{"compound": "P2O5", "space_group": "P41212", "expt.": "P2O5 (amorphous): optical gap = 8.6 eV (UV absorption edge)", "method": "DFT-HSE06", "theoretical least direct gap [eV]": 6.32, "theoretical band gap with spin-orbit coupling [eV]": 6.32}
{"compound": "C16H16BLiO20", "space_group": "I-4", "method": "r2SCAN+rVV10", "elastic constant (C16) [GPa]": 0.8}
{"compound": "AlMnMoRu", "space_group": "F-43m", "method": "DFT-r2SCAN", "states at the Fermi level [per eV per atom]": 0.56}
{"compound": "CrFe11Y", "space_group": "Imm2", "method": "DFT-r2SCAN", "formation energy [eV/atom]": 0.02}
{"compound": "Cl6CsNaTe", "space_group": "P312", "method": "r2SCAN+rVV10 shifted to the HSE06 gap", "onset of direct absorption at 1 per μm [eV]": 3.99, "theoretical onset above band gap [eV]": 0.07, "onset of direct absorption at 10 per μm [eV]": 4.01, "direct absorption at 589 nm [per μm]": 0.00, "efficiency of an ideal solar cell 0.5 μm thick by direct absorption [%]": 0.0}
{"compound": "CaNpO8Zr2", "space_group": "Cmmm", "method": "DFT-HSE06", "theoretical band gap [eV]": 3.59}
{"compound": "HfMg", "space_group": "P4/nmm", "method": "DFT-r2SCAN", "permittivity at 633 nm (ε1)": -0.88, "permittivity at 633 nm (ε2)": 30}
{"compound": "NaPuSeTe", "space_group": "R3m", "method": "r2SCAN+rVV10", "volume [Å³/atom]": 29.3}